Simulation summary

At the HSE06 level, monoclinic AlBO3 (Cc) shows a computed least direct gap of 7.62 eV.